First-principles data

HfO2(-111) (monoclinic, hydroxylated, 2.3 terminal OH nm⁻² + 2.3 bridging OH nm⁻²), surface Hf atom (bonded to 6 O, and to O of the adsorbate; 1.9 Å below the adsorbate-free surface's top heavy atom; one of 2 alike) beside intact adsorbed CoCp(CO)2, surface concentration Γ = 0.76 nm⁻² by r2SCAN ΔSCF on r2SCAN+rVV10 geometries (remark: its lab check passed, but had no case like this; a bond of the surface opens; less sure, as electrons probably drifted into a level that the hole pulls down; less sure for a transition metal in a compound) -> Hf 4f7/2 binding energy shift relative to the substrate peak 0.14 eV, final-state component of the Hf 4f7/2 CLS (referenced to the substrate line) 0.01 eV